| crystal | system | functional | remark | result |
|---|---|---|---|---|
| bare TiN(100) slab | full inhibitor layer of 2,2,6,6-tetramethyl-3,5-heptanedione (enol) (bound by Hthd → C11H19O2* + ½ H2), lateral cell area 1.78 nm², 1.7 molecules per square nanometre | RPBE//r2SCAN+rVV10 | r2SCAN+rVV10 missed its lab check on layers' densities and losses | mean reaction energy per molecule -0.17 eV |
| bare W(110) surface | reaction C4H9S* + NH3 → BuSH + NH2* at a full inhibitor layer of butanethiol (bound by BuSH → C4H9S* + ½ H2; 6.1 per nm²), 1.48 nm² periodic slab model | rev-vdW-DF2//r2SCAN+rVV10 | r2SCAN+rVV10 missed its lab check on layers' densities and losses; includes a rearrangement of the surface | activation barrier (from the adsorbed state) 1.34 eV |
| bare Ru(0001) surface | reaction Hf(NMe2)4 → Hf(NMe2)3* + NMe2* (Hf(NMe2)4 = tetrakis(dimethylamido)hafnium) at a full inhibitor layer of 1,2-ethanedithiol (bound by ethanedithiol → C2H5S2* + ½ H2; 3.2 per nm²), less one molecule per cell,, in-plane cell area 1.57 nm², pressure of the gas 10 Pa | transition-state theory on rev-vdW-DF2//r2SCAN+rVV10 | not checked against measurements; an unconfirmed saddle; the inhibitors move aside, over an unknown barrier; the product can fall back, so it assumes a further step that takes 1 s; with estimated vibrations | log10 of the net rate per site in s⁻¹, ignoring competing reactions (150 °C) -16.2; log10 of the net rate per site in s⁻¹, ignoring competing reactions (250 °C) -17.0; log10 of the net rate per site in s⁻¹, ignoring competing reactions (350 °C) -17.4 |
| bare Cu(111) | reaction Si(NCO)4 → Si(NCO)3* + NCO*, 0.88 nm² cell, gas at 10 Pa | transition-state theory on rev-vdW-DF2//r2SCAN+rVV10 | this method missed its lab check on sticking probabilities; a higher saddle may lie on the way; an unconfirmed saddle | Arrhenius activation energy of the reaction from the adsorbed state (250 °C) 1.09 eV; log10 of the rate constant of the reaction from the adsorbed state in s⁻¹ (250 °C) 0.9; log10 of the reverse rate constant in s⁻¹ (250 °C) 2.3; log10 of the forward rate per site in s⁻¹, ignoring the reverse reaction (250 °C) -8.0 |
| OH-terminated amorphous HfO2 (6.7 OH nm⁻²) | reaction O-H* + GeCl4 → O-GeCl3* + HCl, 1.19 nm² periodic slab model | r2SCAN+rVV10 | not checked against measurements; one patch of a glass that a learned potential made | reaction energy (from the separated reactants to the adsorbed products) -0.89 eV; reaction energy (from the separated reactants to the separated products) -0.52 eV; desorption energy of the gaseous product 0.37 eV |
| OH-terminated amorphous SiO2 (4.1 OH nm⁻²) | reaction C4H7O2* + H2 → nPrCOOH + H* at a full inhibitor layer of butanoic acid (bound by nPrCOOH + OH* → C4H7O2* + H2O; 3.4 per nm²), in-plane cell area 1.45 nm², pressure of the gas 10 Pa | transition-state theory on rev-vdW-DF2//r2SCAN+rVV10 | r2SCAN+rVV10 missed its lab check on layers' densities and losses; one patch of a glass that a learned potential made; the slab has a lower form | Arrhenius activation energy of desorption of the gaseous product (250 °C) 0.64 eV; log10 of the rate constant of desorption of the gaseous product in s⁻¹ (250 °C) 11.5 |
| OH-terminated amorphous Al2O3 (7.2 OH nm⁻²) | reaction [C8H18O3P]* + Mo(CO)6 → [C8H18O3P]Mo(CO)5* + CO at a full inhibitor layer of octylphosphonic acid (bound by OctPO3H2 → OctPO3H2*; 4.5 per nm²), less one molecule per cell,, in-plane cell area 1.11 nm², pressure of the gas 10 Pa | transition-state theory on rev-vdW-DF2//r2SCAN+rVV10 | not checked against measurements; one patch of a glass that a learned potential made; the reference layer relaxed to a lower form; the slab has a lower form; with estimated vibrations | log10 of the net rate per site in s⁻¹, ignoring competing reactions (150 °C) -18.4; log10 of the net rate per site in s⁻¹, ignoring competing reactions (250 °C) -14.9; log10 of the net rate per site in s⁻¹, ignoring competing reactions (350 °C) -12.6 |
| OH-terminated wz-CoO(0001), 5.7 bridge-bonded OH per nm², a model for cobalt's native oxide | tetrakis(dimethylamido)hafnium adsorbed on a full inhibitor layer of acetylacetone (enol) (bound by Hacac + OH* → C5H7O2* + H2O; 2.8 per nm²), less one molecule per cell,, 1.40 nm² periodic slab model | optB88-vdW//r2SCAN+rVV10 | not checked against measurements; it binds more strongly between the inhibitors; this method nearly closes the oxide's gap | molecular adsorption energy (negative if bound) -1.05 eV |